## MgZnSn2O6 in R3, neutral V(O) defect (site 1 of 2), 40-atom host supercell
GGA-PBEsol results
calculated widest gap near the Fermi level: 1.569 eV
calculated gap between filled and empty levels: 1.569 eV